Simulation summary

| Crystal | Space group | experimental value | Theory | Elastic shear modulus [GPa] | Tensile modulus [GPa] | Lateral contraction ratio ν | ρ$_{calc}$ [g/cc] | Bulk modulus B [GPa] | Universal anisotropy index A^U |
|---|---|---|---|---|---|---|---|---|---|
| Nb5Ni4P4 | I4/m | - | r²SCAN | 119 | 303 | 0.28 | 7.90 | 227 | 0.05 |
| Ba$_{5}$(BO$_{3}$)$_{3}$Br | C222$_{1}$, No. 20 | - | r²SCAN | 21.3 | 57.7 | 0.35 | 4.96 | 64.6 | 0.31 |
| Ag$_{2}$HgGeS$_{4}$ | I-42m, No. 121 | Ag2HgGeS4 (orthorhombic): density 5.629 g/cm³ (X-ray density) | r²SCAN | 16.0 | 44.1 | 0.38 | 5.53 | 60.7 | 0.81 |
| C28H22N4O2 | P-1 | - | r2SCAN+rVV10 | 4.9 | 13.1 | 0.33 | 1.40 | 11.6 | 13 |